Computed values

CCSD(T)//PBE0-D3(BJ) gives the gas-phase reaction RuF6 + H2 → RuHF5 + HF (remark: not checked against measurements; a species has a lower, rearranged form) a ΔH(298 K) of reaction of -70.3 kJ/mol. PBEsol predicts that polar orthorhombic (Pca21) HfO2 with Al on 6.25% of the cation sites and F on 3.12% of the anion sites (stress-free, one quasi-random Hf30Al2O62F2 cell, uniform polarization reversal with the polar and spacer layers swapping roles) (remark: not checked against measurements) has an energy barrier to polarisation reversal, ΔE_b of 68.6 meV per formula unit, an E_reversed − E_initial (dopants fixed in place) of 32.3 meV per formula unit and a spontaneous polarisation along c, taken as half the switched charge of 46.8 μC cm⁻². HSE06 (relaxed in HSE06) gives interstitial O in amorphous In-Ga-Zn oxide (In:Ga:Zn = 10:1:1) (at a site where it rests at charge 0 as a peroxide ion, with O bonded to In at 2.24 Å, Ga at 2.26 Å, In at 2.27 Å, and O bonded to In at 2.14 Å, In at 2.29 Å) (remark: a learned potential made the glass; not checked against measurements, and a related check on crystals missed; the RPA puts such levels lower in energy; one site in one model) a (0/-2) charge transition level below the CBM of 0.51 eV. HSE06 gives Al on Ga's site with added F near the interface of amorphous SiO2 on amorphous InGaZnO4 (model 2) (at a depth of 2.3 Å in amorphous InGaZnO4 from interface 1) (remark: one site in one model; the passivant doesn't stay bonded at the defect) a total spin magnetization in charge state -1 of 0.00 μ_B. r²SCAN+rVV10 gives interstitial Al in h-BN (space group P63/mmc) a shortest Al–N separation, defect charge +3 of 2.08 Å, a shortest Al–N separation, defect charge 0 of 2.15 Å and a shortest Al–B separation, defect charge -1 of 2.03 Å. LAK gives TaPt2 (space group Cmcm, no. 63) (r²SCAN geometry, cell setting with c < b < a) an average Fermi velocity of 6.30 ×10⁵ m/s. HSE06 on r²SCAN geometries gives a Ga atom (neighbours O at 1.81, 1.84, 1.84 and 1.85 Å; nearest metal Ga at 2.97 Å; 3.82 Å from the defect) at an O vacancy (charge +1; the missing O was bonded to 2 Ga and 1 Zn; nearest metals Ga at 1.8 Å, Ga at 1.9 Å, Zn at 2.6 Å, Ga at 3.5 Å and Ga at 3.8 Å) in amorphous Ga-Zn mixed oxide with a molar Ga-to-Zn ratio of 1:1 (remark: a learned potential made the glass; this form is never the stable one in HSE06) a s-projected atomic spin population (PAW sphere) of -0.001 electrons, an α minus β p-electron population in the atom's PAW sphere of -0.002 electrons and a d contribution to the atomic spin moment inside the PAW sphere of 0.002 electrons. HSE06 gives an O vacancy near the SiO2/Si0.5Ge0.5(001) interface, with Si0.5Ge0.5 strained to Si (distance to interface 2 = 4.5 Å, in a-SiO2, Si coordination number 2) (remark: one site in one model; one charge is only metastable; not converged with the cell's size; this method missed its lab check; includes rebonding) a mass-weighted atomic displacement on charge capture or emission, ΔQ (+2/+1) of 9.2 amu^½ Å.